First-principles data

[r²SCAN] InIr4Sr2Sb3 [C222], point defect Ga_Sb (4-fold site), 1 in 9: length of lattice vector a = 6.242 angstrom, lattice parameter b = 6.238 angstrom, unit cell dimension c = 11.12 angstrom, average distance from the impurity site to the 4 nearest atoms = 2.614 angstrom, relative change in volume per atom = -1.090 %
[r²SCAN] Au2MgBa [R-3m]: length of lattice vector a = 4.716 angstrom, unit cell dimension c = 16.80 angstrom, crystallographic density Dx = 8.554 g cm⁻³, mean nearest-neighbour distance = 2.941 angstrom, shortest interatomic contact = 2.788 angstrom
[r²SCAN] CuAg4 [I4/mmm], point defect Zn_Ag (next to 8 Ag and 4 Cu), 1 in 20: length of lattice vector a = 2.853 angstrom, unit cell dimension c = 19.64 angstrom, average distance from the impurity site to the 12 nearest atoms = 2.774 angstrom, relative change in volume per atom = -0.736 %
[r²SCAN] NbTaO5 [C2], point defect N_O (site 2 of 6), 10% N: length of lattice vector a = 12.96 angstrom, lattice parameter b = 4.888 angstrom, unit cell dimension c = 5.567 angstrom, average distance from the impurity site to the 2 nearest atoms = 1.984 angstrom, relative change in volume per atom = 1.539 %
[r²SCAN] Al2CuAuTe4 [C2]: length of lattice vector a = 8.694 angstrom, lattice parameter b = 12.13 angstrom, unit cell dimension c = 6.146 angstrom, crystallographic density Dx = 5.979 g cm⁻³, mean nearest-neighbour distance = 2.619 angstrom, average distance between Al and its 4 nearest neighbours = 2.641 angstrom
[r²SCAN] Y6As2Sb3Bi [P-1], point defect Sn_Sb (site 2 of 2), 1 in 12: length of lattice vector a = 4.302 angstrom, lattice parameter b = 8.656 angstrom, unit cell dimension c = 9.644 angstrom, average distance from the impurity site to the 6 nearest atoms = 3.099 angstrom, relative change in volume per atom = 0.012 %
[r²SCAN] AlNb4SiC2 [P-6m2]: length of lattice vector a = 3.159 angstrom, unit cell dimension c = 13.17 angstrom
[r²SCAN] TaMoRu3Pt3 [P-6m2], Fe substituting for Ru, 1 in 9: length of lattice vector a = 5.543 angstrom, unit cell dimension c = 4.420 angstrom, average distance from the impurity site to the 12 nearest atoms = 2.745 angstrom, relative change in volume per atom = -0.225 %
[r²SCAN] HfCaO3 [Cmcm], point defect La_Ca (4-fold site), 1 in 8: length of lattice vector a = 7.985 angstrom, lattice parameter b = 8.057 angstrom, unit cell dimension c = 8.089 angstrom, average distance from the impurity site to the 4 nearest atoms = 2.433 angstrom, relative change in volume per atom = 1.146 %
[r²SCAN] Bi3Y4 [I-43d], point defect Sn_Bi, 1 in 12: length of lattice vector a = 9.371 angstrom, average distance from the impurity site to the 8 nearest atoms = 3.196 angstrom, relative change in volume per atom = -0.181 %
[r²SCAN] ZnHgC4N4S4 [P1], point defect P_S, 1 in 8: length of lattice vector a = 4.688 angstrom, lattice parameter b = 8.240 angstrom, unit cell dimension c = 8.151 angstrom, mean shortest interatomic distance from the doping site = 1.732 angstrom, relative change in volume per atom = 1.787 %
[GGA-PBEsol] NiCo5Fe6 [P-3m1]: length of lattice vector a = 3.960 angstrom, unit cell dimension c = 9.715 angstrom, crystallographic density Dx = 8.663 g cm⁻³, mean nearest-neighbour distance = 2.416 angstrom, shortest interatomic contact = 2.408 angstrom
[r²SCAN] Mo2V2Ge3Si5 [Amm2], point defect Mn_V (next to 3 Ge and 7 Si), 1 in 6: length of lattice vector a = 9.074 angstrom, lattice parameter b = 4.542 angstrom, unit cell dimension c = 7.890 angstrom, average distance from the impurity site to the 10 nearest atoms = 2.603 angstrom, relative change in volume per atom = -0.755 %
[r²SCAN] AlPtHf [P-62m] (remark: doubtful: the cells may differ in a second way, such as a distortion that only some of them made, so their differences needn't come from the stated change): length of lattice vector a = 7.090 angstrom, unit cell dimension c = 3.583 angstrom, mean nearest-neighbour distance = 2.668 angstrom, average distance between Hf and its 11 nearest neighbours = 2.944 angstrom
[r²SCAN] Al5Cu5Ag2 [P3m1], point defect Ni_Ag (next to 9 Ag and 3 Cu), 1 in 8: length of lattice vector a = 2.774 angstrom, unit cell dimension c = 25.27 angstrom, average distance from the impurity site to the 12 nearest atoms = 2.748 angstrom, relative change in volume per atom = -1.142 %
[GGA-PBEsol] Au4YLa, (101)-oriented film, about 10 Å thick: length of lattice vector a = 3.746 angstrom, lattice parameter b = 9.927 angstrom, mean nearest-neighbour distance = 2.939 angstrom, distance between the outermost atomic planes = 8.765 angstrom
[rev-vdW-DF2] W3NbS7Se [P3m1]: length of lattice vector a = 3.219 angstrom, unit cell dimension c = 24.84 angstrom
[GGA-PBEsol] VZrHfS6, nanosheet: length of lattice vector a = 6.035 angstrom, distance between the outermost atomic planes = 2.889 angstrom
[r²SCAN] Ni2SiO4 [Fd-3m], As substituting for Si, 1 in 8: length of lattice vector a = 8.081 angstrom, average distance from the impurity site to the 4 nearest atoms = 1.834 angstrom, relative change in volume per atom = 1.486 %
[r²SCAN] HfSeTe, nanosheet: length of lattice vector a = 3.893 angstrom, lattice parameter b = 20.17 angstrom, distance between the outermost atomic planes = 3.692 angstrom
[r²SCAN] Y2GeMoO8 [I-4], point defect Si_Ge, 1 in 4: length of lattice vector a = 5.078 angstrom, unit cell dimension c = 11.03 angstrom, average distance from the impurity site to the 4 nearest atoms = 1.667 angstrom, relative change in volume per atom = -0.685 %
[r²SCAN] Hf3Si2 [P4/mbm], point defect Nb_Hf (6-fold site), 2.78% Nb: length of lattice vector a = 6.996 angstrom, unit cell dimension c = 3.650 angstrom, average distance from the impurity site to the 6 nearest atoms = 2.733 angstrom, relative change in volume per atom = -0.419 %
[r²SCAN] Ti3B4 [C2/m], point defect C_B (3-fold site), 1 in 20: length of lattice vector a = 4.444 angstrom, lattice parameter b = 13.66 angstrom, unit cell dimension c = 3.020 angstrom, average distance from the impurity site to the 3 nearest atoms = 1.716 angstrom, relative change in volume per atom = -0.759 %
[GGA-PBEsol] Heusler GaCo2Ti, point defect Nb_Ti, 1 in 8: length of lattice vector a = 5.771 angstrom, average distance from the impurity site to the 8 nearest atoms = 2.512 angstrom, relative change in volume per atom = 0.945 %